Within r²SCAN, the (301) surface of Nb5Ga3 (I4/mcm) is found to have a workfunction of 4.13 eV. SrBe(AsO₄)F (Cc, no. 9) was studied in HSE, where its calculated minimum vertical gap between the valence and conduction bands equals 6.75 eV.